Calculated properties

Within r2SCAN, Mg$_{3}$Ni$_{2}$Ir$_{3}$B (P$\bar{6}$2m, hexagonal) is found to have an iridium electric field gradient (V$_{zz}$) of 7.60 ×10²¹ V/m², an EFG asymmetry parameter η at the Ir site of 0.90, an Ir NQCC (absolute value) of 150 MHz and a maximum iridium nuclear quadrupole resonance (NQR) frequency of 84.6 MHz.
Within r2SCAN, SrRuIrGa2 (I-4m2) is found to have an iridium electric field gradient (V$_{zz}$) of 19.7 ×10²¹ V/m², an EFG asymmetry parameter η at the Ir site of 0.00, an Ir NQCC (absolute value) of 389 MHz and a maximum iridium nuclear quadrupole resonance (NQR) frequency of 195 MHz.
Within r2SCAN+rVV10, C10H16Br3HgN (P-1) is found to have a mercury electric field gradient (V$_{zz}$) of 30.4 ×10²¹ V/m² and an EFG asymmetry parameter η at the Hg site of 0.60.
Sr$_{2}$AgAuBi$_{2}$ (P3m1, trigonal) was studied in r2SCAN+rVV10, where its gold electric field gradient (V$_{zz}$) equals 28.8 ×10²¹ V/m², its EFG asymmetry parameter η at the Au site equals 0.00, its Au NQCC (absolute value) equals 380 MHz and its maximum gold nuclear quadrupole resonance (NQR) frequency equals 190 MHz.
Within r2SCAN, Ba$_{2}$PdAu (P4/mmm, tetragonal) is found to have a gold electric field gradient (V$_{zz}$) of 4.06 ×10²¹ V/m², an EFG asymmetry parameter η at the Au site of 0.00, an Au NQCC (absolute value) of 53.6 MHz and a maximum gold nuclear quadrupole resonance (NQR) frequency of 26.8 MHz.
Within r2SCAN, Au3Cd (Pm-3m) is found to have a gold electric field gradient (V$_{zz}$) of -7.55 ×10²¹ V/m², an EFG asymmetry parameter η at the Au site of 0.00, an Au NQCC (absolute value) of 99.9 MHz and a maximum gold nuclear quadrupole resonance (NQR) frequency of 49.9 MHz.
Within r2SCAN, Y$_{8}$Ru$_{3}$Pt$_{2}$ (Cmmm, orthorhombic) is found to have a platinum electric field gradient (V$_{zz}$) of -13.5 ×10²¹ V/m² and an EFG asymmetry parameter η at the Pt site of 0.05.
ordered Hg$_{0.2}$Cd$_{0.8}$Se (R3m, rhombohedral) was studied in r2SCAN+rVV10, where its mercury electric field gradient (V$_{zz}$) equals -0.69 ×10²¹ V/m², its EFG asymmetry parameter η at the Hg site equals 0.00, its Hg NQCC (absolute value) equals 6.42 MHz and its maximum mercury nuclear quadrupole resonance (NQR) frequency equals 3.21 MHz.
Within r2SCAN, Ca$_{2}$PtSi$_{2}$ (P4/mbm, tetragonal) is found to have a platinum electric field gradient (V$_{zz}$) of 16.2 ×10²¹ V/m² and an EFG asymmetry parameter η at the Pt site of 0.00.
Cs$_{2}$NaAu$_{3}$F$_{12}$ (R$\bar{3}$, rhombohedral) was studied in r2SCAN, where its gold electric field gradient (V$_{zz}$) equals -18.3 ×10²¹ V/m², its EFG asymmetry parameter η at the Au site equals 0.10, its Au NQCC (absolute value) equals 242 MHz and its maximum gold nuclear quadrupole resonance (NQR) frequency equals 121 MHz.
La$_{3}$Ag$_{3}$Zn (C2/m, monoclinic) was studied in r2SCAN, where its zinc electric field gradient (V$_{zz}$) equals 4.13 ×10²¹ V/m², its EFG asymmetry parameter η at the Zn site equals 0.31, its Zn NQCC (absolute value) equals 12.2 MHz and its maximum zinc nuclear quadrupole resonance (NQR) frequency equals 3.59 MHz.
MnAu$_{4}$ (I4/m, tetragonal) was studied in r2SCAN, where its gold electric field gradient (V$_{zz}$) equals -4.29 ×10²¹ V/m² and its EFG asymmetry parameter η at the Au site equals 0.60.
Within r2SCAN, NiAuAl$_{2}$ (P4/mmm, tetragonal) is found to have a gold electric field gradient (V$_{zz}$) of -0.38 ×10²¹ V/m² and an EFG asymmetry parameter η at the Au site of 0.00.
LaPtCuGa$_{5}$ (Imm2, orthorhombic) was studied in r2SCAN, where its platinum electric field gradient (V$_{zz}$) equals 3.62 ×10²¹ V/m² and its EFG asymmetry parameter η at the Pt site equals 0.25.
Within r2SCAN, BaCaAu2 (P63/mmc) is found to have a gold electric field gradient (V$_{zz}$) of 5.99 ×10²¹ V/m², an EFG asymmetry parameter η at the Au site of 0.00, an Au NQCC (absolute value) of 79.3 MHz and a maximum gold nuclear quadrupole resonance (NQR) frequency of 39.6 MHz.
Within r2SCAN, Mg2IrAu (P4/mmm) is found to have an iridium electric field gradient (V$_{zz}$) of -10.4 ×10²¹ V/m² and an EFG asymmetry parameter η at the Ir site of 0.00.